CaAl4 (I4/mmm)
functional: r2SCAN
bandwidth of hyperbolic dispersion: 0.14 eV
chroma C*: 7
lightness L*: 82
a* (redness/greenness): 2
CIELAB b*: -7
smallest eigenvalue of the plasma frequency tensor: 3.00 eV